Calculated properties

We ran TASK on NbSnO4 [Cm, no. 8] and found that its theoretical excess of the least direct gap over the band gap in TASK is 0.34 eV.
We ran TASK on Be2ZnS3 [Fdd2, no. 43] and found that its theoretical excess of the least direct gap over the band gap in TASK is 0.00 eV.
We ran TASK on Sn7Ti3O20 [Cmmm, no. 65] and found that its theoretical excess of the least direct gap over the band gap in TASK is 0.00 eV.
We ran TASK on GaInCu2S4 [I-4, no. 82] and found that its theoretical excess of the least direct gap over the band gap in TASK is 0.00 eV.
When AlAgTeS [I212121, no. 24] is calculated with TASK, the theoretical excess of the least direct gap over the band gap in TASK is 0.20 eV.
We ran TASK on In3AsSe2S [Pmn21, no. 31] and found that its theoretical excess of the least direct gap over the band gap in TASK is 0.00 eV.
When Ga4SnSb2Te [I-4] is calculated with TASK, the theoretical excess of the least direct gap over the band gap in TASK is 0.00 eV.
When WZr3N6 [Cmc21, no. 36] is calculated with TASK, the theoretical excess of the least direct gap over the band gap in TASK is 0.29 eV.
We ran TASK on BeCd3Te4 [P-43m, no. 215] and found that its theoretical excess of the least direct gap over the band gap in TASK is 0.00 eV.
When MgCuCsS2 [Cmme, no. 67] is calculated with TASK, the theoretical excess of the least direct gap over the band gap in TASK is 0.00 eV.
When MgCd2S3 [Cmc21] is calculated with TASK, the theoretical excess of the least direct gap over the band gap in TASK is 0.00 eV.
We ran TASK on SnSr2O4 [P42/ncm, no. 138] and found that its theoretical excess of the least direct gap over the band gap in TASK is 0.00 eV.
We ran TASK on Ruddlesden–Popper Sn2Ba3O7 and found that its theoretical excess of the least direct gap over the band gap in TASK is 0.32 eV.
When BeGeAs2 [I-42d, no. 122] is calculated with TASK, the theoretical excess of the least direct gap over the band gap in TASK is 0.52 eV.
When MgCa2As2 [Cmc21, no. 36] is calculated with TASK, the theoretical excess of the least direct gap over the band gap in TASK is 0.22 eV.
We ran TASK on NaAsS2 [P21/c, no. 14] and found that its theoretical excess of the least direct gap over the band gap in TASK is 0.07 eV.
We ran TASK on WSn2O5 [P21/c, no. 14] and found that its theoretical excess of the least direct gap over the band gap in TASK is 0.02 eV.
We ran TASK on ZnCd2Se3 [Cmc21, no. 36] and found that its theoretical excess of the least direct gap over the band gap in TASK is 0.00 eV.
When SrMg2P2 [P-3m1] is calculated with TASK, the theoretical excess of the least direct gap over the band gap in TASK is 0.81 eV.
When MgCu2SiTeS3 [Cm, no. 8] is calculated with TASK, the theoretical excess of the least direct gap over the band gap in TASK is 0.04 eV.
We ran TASK on chalcopyrite NaPN2 [I-42d, no. 122] and found that its theoretical excess of the least direct gap over the band gap in TASK is 0.08 eV.
When alpha-Cu2BaS2 is calculated with TASK, the theoretical excess of the least direct gap over the band gap in TASK is 0.00 eV.
We ran TASK on RhAsS [P213] and found that its theoretical excess of the least direct gap over the band gap in TASK is 0.34 eV.
We ran TASK on Zn2CdMgS4 [I-4, no. 82] and found that its theoretical excess of the least direct gap over the band gap in TASK is 0.00 eV.